Calculated properties

| Formula | Symmetry | Theory | Result |
|---|---|---|---|
| sodium aluminum chromium oxide (Na5Al3Cr2O10) | C2/m | r2SCAN+U | density 3.93 g/cm³; energy above competing phases 19 meV/atom |
| silver nickel fluoride (Ag3Ni2F7) | P-1 | r2SCAN+U | largest atomic moment 1.74 μB; magnetisation 0.00 T; lead of parallel spins over the best other order -10.2 meV per magnetic atom |